Simulation summary

Within DFT (PBEsol), the band of the symmetric C-H stretch of CH3 bonded to N (3 modes per cell) at the reacting site after the step Si-H* + Hf(NEtMe)4 → Si-Hf(NEtMe)3* + HNEtMe on H-saturated Si(100)-2×1 (two H per dimer, one on each Si) (1.2 nm² per periodic cell) (remark: the product may have lower forms) is found to have a harmonic wavenumber (intensity-weighted mean) of 2869 cm-1.
Within r²SCAN+rVV10, the band of the antisymmetric C-H stretch of CH2 bonded to C and N (mixed with the symmetric C-H stretch of CH3 bonded to C; 2 modes per cell) at the reacting site after the step O-H* + O-Hf(NEtMe)3* → (O)2Hf(NEtMe)2* + HNEtMe (earlier: Hf(NEtMe)4 binds at O-H and loses NEtMe as HNEtMe) on amorphous SiO₂ with 4.1 OH/nm² (1.5 nm² per periodic cell) (remark: such values missed their lab check in r2SCAN+rVV10; one small patch, and a learned potential made the glass; the product may have lower forms) is found to have a harmonic wavenumber (intensity-weighted mean) of 3022 cm-1, an anharmonic wavenumber (Morse estimate) of 2893 cm-1 and a harmonic wavenumber with D in place of H of 2206 cm-1.
Within r²SCAN+rVV10, a gain peak (mostly the O-H stretch of weakly hydrogen-bonded OH bonded to Hf; the lower in wavenumber of 2 such) in the infrared difference spectrum (after less before, reacting groups only, field normal to the surface, 20 cm-1 line width) of the step O-H* + HfI4 → O-HfI3* + HI on hydroxylated m-HfO₂(1̄11) (2.3 terminal OH and 2.3 μ-OH per nm²) (1.3 nm² per periodic cell) (remark: such values missed their lab check in r2SCAN+rVV10; the product may have lower forms) is found to have a harmonic wavenumber of 3687 cm-1.
Si on C's site next to interstitial H in 4H-SiC (P63mc) (4H polytype, charge -1, Cs symmetry, local vibrational mode: the 2nd highest of 3) was studied in PBEsol at r²SCAN's lattice, where its harmonic wavenumber equals 1424 cm-1.
Within DFT (PBEsol), the band of the wag of SiH2 bonded to two Ge (mixed with the bend of SiH bonded to Cl and two Ge; one mode per cell) at the reacting site before the step Cl* + H* → HCl(g) (with both atoms from the first of two neighbouring top atoms that aren't dimerised (SiH-Cl and SiH-H); each site atom also has an outer H) on otherwise H-covered Ge(001)-2×1, with its top layer of Si (2.6 nm² per periodic cell) is found to have a harmonic wavenumber of 612 cm-1.